Simulation summary

- tetragonal CeNpN2Te [#107]: HSE06 calculated direct band gap 1.32 eV
- LaYH2Cl4 [P-6m2]: HSE06 calculated direct band gap 5.27 eV, calculated fundamental gap including spin–orbit effects 5.26 eV
- trigonal TlPaTeO6 [#163]: r²SCAN calculated direct band gap 2.62 eV, calculated fundamental gap including spin–orbit effects 2.56 eV
- monoclinic C12H13BN8 [#4]: r2SCAN+rVV10 calculated direct band gap 4.29 eV